When a vacant Al site near the interface of SiO<sub>2</sub> on both polar faces of Al<sub>0.25</sub>Ga<sub>0.75</sub>N (0.6 Å into the Al0.25Ga0.75N from interface 1, the metal face, (0001), of Al0.25Ga0.75N against SiO2, at a site bonded to 3 N + 1 O) is calculated with TASK (remark: one site in one model; a metastable level in HSE06; a broken-symmetry spin state; the same calculation in HSE06 missed its lab check), the energy of the 0/-1 transition level relative to the valence-band edge of Al<sub>0.25</sub>Ga<sub>0.75</sub>N is 0.59 eV.
We ran PBEsol ΔSCF on r2SCAN+rVV10 geometries on a C atom (in C5HF4O2; bonded to 2 C and O) of reacted hexafluoroacetylacetone (enol) (split into C5HF4O2 (on Ti), 2 × F (on Ti) and H (on Ti)) on bare Ti(0001) (coverage 0.84 per nm²) (remark: its lab check passed, but had no case like this; other products may be lower) and found that its C 1s core-level binding energy (CLBE, Fermi-level reference, aligned to one measured peak) is 286.52 eV.
We ran DFT-HSE06 on O_i near the a-Al<sub>2</sub>O<sub>3</sub>/a-InGaZnO<sub>4</sub> interface (0.5 Å into the amorphous InGaZnO4 from interface 2, bonded to 1 O + 1 Zn at charge +2, bonded to 1 Al + 2 In + 1 Zn at charge -2) (remark: one site in one model; the glass itself may hold the carrier; not converged with the cell's size; this method missed its lab check; includes rebonding) and found that its mass-weighted displacement ΔQ between charge states +2 and +1 is 11.1 amu^½ Å.
We ran DFT-PBEsol on the band of the Si-H stretch of SiH bonded to three Si (one mode per cell) beside the reacting site before the step SiH2Cl2(g) → SiH2Cl* + Cl* (at two neighbouring top atoms (bare Si and bare Si)) on H/Si(111) (H-capped everywhere but the reacting site) (1.2 nm² cell) and found that its harm. freq. is 2089 1/cm.
We ran TASK on interstitial H near the SiO<sub>2</sub>/Si<sub>0.75</sub>Ge<sub>0.25</sub>(110) interface, with Si<sub>0.75</sub>Ge<sub>0.25</sub> strained to match Si (4.3 Å into the amorphous SiO2 from interface 1, bonded to 1 Si at charge +1, bonded to 1 Si at charge -1) (remark: one site in one model; one charge is only metastable; its rebonding leaves an atom further out short of a bond; the same calculation in HSE06 missed its lab check) and found that its energy of the +1/0 transition level relative to the valence-band edge of Si<sub>0.75</sub>Ge<sub>0.25</sub> is 1.61 eV and its energy of the 0/-1 transition level relative to the valence-band edge of Si<sub>0.75</sub>Ge<sub>0.25</sub> is -1.08 eV.
When a defect pair of sulfur substituting for oxygen and sulfur substituting for oxygen in wurtzite OZn (charge +1, spin 1/2, about Cs symmetry, nucleus: Zn with 3 O at 1.93 to 1.94 Å and 1 S at 2.34 Å, 2.34 Å from the atom with the most spin, mean of 2 alike) is calculated with r2SCAN on HSE06 geometries (remark: this charge is never the stable one; the isotropic part lacks core polarization), the ⁶⁷Zn isotropic hyperfine interaction A<sub>iso</sub> is -8.88 MHz and the axial component (A∥ − A<sub>iso</sub>)/2 of the ⁶⁷Zn hyperfine tensor is 4.19 MHz.
We ran rev-vdW-DF2 on the surface reaction Si(CH<sub>3</sub>)(CHCH<sub>2</sub>)* → SiCHCH<sub>2</sub>* + CH<sub>3</sub>* on η2 CuAl(001) (Al/Cu termination, b < c < a setting) and found that its transition-state Si–C bond length for the bond being broken is 2.35 Å, its imaginary frequency of the transition state (magnitude, rigid slab) is 207 1/cm, its net Bader charge of the adsorbate at the transition state is -2.09 e and its zero-point energy contribution to the forward activation barrier is -0.06 eV.
We ran PBEsol on r2SCAN geometries on one impact of a neutral 5 eV Cl atom on free sheet of graphene (incident along the normal, on a line that passes 1.10 Å from C at the top and 1.11 Å from C at the top, slab at 0 K, at the moment of the greatest force on the projectile) (remark: not checked against measurements; one trajectory, not a mean) and found that its E<sub>pot</sub> − E<sub>pot</sub>(slab at rest, projectile at ∞) is 2.39 eV.
We ran DFT-r2SCAN on the sulfur interstitial in Si<sub>3</sub>Ti<sub>5</sub> [P6<sub>3</sub>/mcm] (most stable site, S next to 6 Ti, S taken from S2 gas) (remark: not checked against measurements) and found that its solution energy without ZPE correction is -3.74 eV and its dissolution energy including zero-point vibrational energy is -3.70 eV.
We ran DFT-HSE06 on a defect pair of scandium substituting for hafnium and the oxygen vacancy in m-HfO<sub>2</sub> (in its lowest form at each charge) (remark: not checked against measurements) and found that its defect relaxation volume for q = 0 is -1.6 Å³.
We ran r2SCAN+rVV10 on the short-circuited Hf(0001)/Pca2_1-Hf<sub>0.5</sub>Zr<sub>0.5</sub>O<sub>2</sub>(001)/Hf(0001) heterostructure (8 cation planes thick, ordered alloy, hcp Hf strained to fit the film, abrupt single-domain model, polarization counted from cubic fluorite, polarized from bottom to top, with one O moved from the film's outermost layer into the electrode at the bottom interface, one per 79 Å², neutral cell, planes counted from the interface that the polarization points away from) (remark: not checked against measurements; the electrode is strained by up to 5.1%) and found that its electronic density of states D(E<sub>F</sub>) in cation layer 7 is 0.021 per eV per cation and its electronic density of states D(E<sub>F</sub>) in cation layer 8 is 0.27 per eV per cation.
We ran r2SCAN+rVV10 on an adsorbed bismuth cluster of 5 atoms on single-layer MoSe<sub>2</sub> (lowest heaped or upright form) and found that its shortest Bi-Bi internuclear distance in the cluster is 2.97 Å, its distance to the nearest surface Se atom is 3.43 Å, its net Bader charge of the cluster is 0.27 e, its Hirshfeld-partitioned net spin moment on the supported cluster is 0.8 Bohr magnetons and its cluster/support interaction energy with the isolated cluster kept at its adsorbed geometry (positive for attraction) is 0.99 eV.
When a substitutional platinum impurity in Ge-I (at the measured lattice, charge -1, spin 1/2, about Cs symmetry) is calculated with PBEsol on HSE06 geometries (remark: not a gapped ground state in this method; sensitive to the k-mesh), the N↑ − N↓ summed over all Ge atoms is 0.90 electrons and the N↑ − N↓ summed over all Pt atoms is 0.10 electrons.
We ran DFT-r2SCAN on AlSb (F-43m) with Cd on 3.12% of the Al sites (5.4×10²⁰ cm⁻³) (periodic array of neutral dopants, at the undoped r2SCAN+rVV10 lattice, no spin-orbit coupling) (remark: not checked against measurements) and found that its hole–dopant coupling strength (RMS matrix element × cell volume, Δk = 0.51 Å⁻¹, 0.21 eV from the VBM) is 95 eV Å³.
We ran r2SCAN+rVV10 on a loss peak (mostly the O-H stretch of hydrogen-bonded OH bonded to Si; the lower in wavenumber of 2 such) in the infrared difference spectrum (after less before, reacting groups only, field normal to the surface, 20 cm-1 line width) of the step Sn-O-H* + HfCl4 → Sn-O-HfCl3* + HCl (earlier: SnCl4 binds at O-H and loses Cl as HCl, then H2O replaces the grafted group's Cl with OH, releasing HCl (three times)) on Q³ α-cristobalite SiO<sub>2</sub>(101) surface (4.9 SiOH nm⁻²) (1.6 nm² cell) (remark: not checked against measurements; the product may have lower forms) and found that its IR int. loss (normalized per cell, height-matched single line) is 130 km/mol.
We ran r2SCAN+rVV10 on rev-vdW-DF2 geometries on an ordered monolayer of the amine C10H6F17N (R-NH2 → RNH2*, R = 1H,1H,2H,2H-perfluorodecyl) on pristine NiAl(110) (2.47 molecules per nm², 2 per cell) (remark: not checked against measurements) and found that its monolayer formation energy per molecule from the uncoated substrate and the vapor (negative values favorable) is -1.84 eV and its Φ<sub>bare</sub> is 4.86 eV.